Crystal & Space group & Case & Functional & Remark & Result \\
\hline
Sn3IrF3 & Im-3 & - & r²SCAN+rVV10 & - & density 7.75 g/cm³; cohesive energy 4.67 eV/atom \\
ordered Mg0.25Zn0.75S & P-43m & - & DFT-r2SCAN & - & volume 20.3 Å³ per atom \\
HfTiNb4O8N4 & C2/m & (130) surface & DFT-r2SCAN & - & surface energy 0.80 J/m² \\
La4BiO4I & Cmmm & - & DFT-r2SCAN & - & shear modulus 32 GPa; Young's modulus 83 GPa \\
ZnFeO2 & Pmc2_1 & - & r²SCAN+U & - & formation energy -1.53 eV per atom \\
SnSbSe3 & P-3m1 & - & DFT-r2SCAN & - & formation energy -0.32 eV per atom \\
PtSnSe & Pca2_1 & gap: HSE06, wavelength: 589, thickness: 500 & r²SCAN+rVV10 with independent particles and HSE06's gap, where absorption reaches 1 per μm & by direct transitions alone, 0.57 eV above the indirect gap & photon energy at which absorption reaches 1 per μm 1.26 eV \\
SrBe(CN2)2 & I4/mcm & - & r²SCANh & - & calculated least direct gap 4.40 eV; calculated band gap with spin-orbit coupling 3.74 eV; density 2.99 g/cm³; energy above competing phases 34 meV/atom \\
CuGaTi2O6 & C2/m & - & DFT-r2SCAN & - & magnetic moment 0.00 μB per atom \\
Ni3PtZn4 & P4/mmm & - & DFT-r2SCAN & - & volume 12.3 Å³ per atom \\
Si2B2O7 & Pmn21 & - & DFT-r2SCAN & - & bulk modulus 89 GPa \\
ZnGa2GeN4 & Pmc2_1 & - & Boltzmann equation in r²SCAN & - & share of the lattice thermal conductivity that is tunnelling between modes at 300 K by the Boltzmann equation in r2SCAN 0.79 %; ratio of the best direction's lattice thermal conductivity to the worst's at 300 K by the Boltzmann equation in r2SCAN 1.02; lattice thermal conductivity in its worst direction at 300 K by the Boltzmann equation in r2SCAN 72.49 W/(m K); mean width of the phonons, as a share of their frequency, at 300 K by the Boltzmann equation in r2SCAN 0.42 %; mean lattice thermal conductivity at 300 K by the Boltzmann equation in r2SCAN 73.41 W/(m K); mean lattice thermal conductivity in r2SCAN at 300 K in grains of 20 nm 7.6 W/(m K) \\